[vdW-DF-C09] Pb2MnCuO4 [P4/mmm] (remark: doubtful: it includes the strain energy of another functional's geometry): formation enthalpy = -1.22 eV per atom
[SCAN] Mg14AlSb [P-6m2] (remark: doubtful: it includes the strain energy of another functional's geometry): formation enthalpy = -0.03 eV per atom